An ordered monolayer of the phosphonic acid C11H26NO3P (R-PO(OH)2 → RPO3H* + H*, R = 11-aminoundecyl, H* on a surface anion) on bare GaN(10-10) surface (molecules packed at 3.04 per nm², 1 to a cell) was studied in rev-vdW-DF2 (remark: this kind of calculation missed its lab check; protons moved, so the layer isn't quite the equation's product), where its molecular layer thickness, taken as the vertical distance from the uncoated surface's top atom to the layer's top atom, H not counted equals 11.2 angstrom.
Within rev-vdW-DF2, an ordered monolayer of the carboxylic acid C12H24O3 (R-COOH → RCOO* + ½ H2, R = 11-hydroxyundecyl) on pristine Co(0001) (molecules packed at 3.81 per nm², 1 to a cell) (remark: this kind of calculation missed its lab check) is found to have a molecular layer thickness, taken as the vertical distance from the uncoated surface's top atom to the layer's top atom, H not counted of 12.7 angstrom.
Within rev-vdW-DF2, an ordered monolayer of the alcohol C10H5F17O (R-OH → RO* + H*, R = 1H,1H,2H,2H-perfluorodecyl, H* on a surface anion) on bare AlN(10-10) surface (molecules packed at 2.59 per nm², 2 to a cell) (remark: this kind of calculation missed its lab check) is found to have a molecular layer thickness, taken as the vertical distance from the uncoated surface's top atom to the layer's top atom, H not counted of 10.9 angstrom.